At the r²SCAN ΔSCF on HSE06 geometries level, an O atom (bonded to 3 Al at 1.77 to 1.92 Å; 4.6 Å from the defect's centre; 2.5 Å into the amorphous Al2O3 from the interface) at an O vacancy (charge +2; 0.1 Å into the amorphous Al2O3 from the interface) in a stack of amorphous Al$_{2}$O$_{3}$ with an amorphous HfO$_{2}$ overlayer (remark: atoms' shifts narrowly missed their lab check; one small model of the interface; includes a wider rearrangement of the stack; atoms move off their sites; a lower structure may be missing) shows an oxygen 1s binding energy minus its average over the interior of the amorphous Al$_{2}$O$_{3}$ lacking the defect of 0.68 eV.
According to HSE06-D3//r²SCAN+rVV10, Ru(EtCp)2 adsorbed on GaN(0001), with OH on three in four of the top Ga atoms and H2O on the rest (coverage 0.95 per nm², intact) (remark: not checked against measurements; the slab has an unscreened polarization field; the surface is metastable, as it has a lower form) has a ΔE$_{ads}$ (negative means binding) of -0.87 eV.